First-principles data

- MoSeTe (P-6m2), under -0.75% of biaxial strain in the (0001) plane: HSE06@PBE calculated largest energy gap near the Fermi level 1.028 eV, calculated energy gap between occupied and unoccupied states 1.028 eV
- MgZn3Ge2Si2N8 (P1): GGA-PBE directional harmonic mean hole mass ⟨1/m_h*⟩⁻¹ 1.465 m_e, mixing energy relative to Mg2GeSiN4 and Zn2GeSiN4 in the Pc structure 0.315 meV/atom
- (1 0 0) tetragonal double perovskite Sr2GaSbO6 surface, 8.3 Å thick layer: r2SCAN+D3(BJ) (remark: doubtful: it includes the strain energy of another functional's geometry) γ_surf 1.6 J m-2
- molybdenum sulfide MoS2, sheet: LAK VBM depth below vacuum 6.1 eV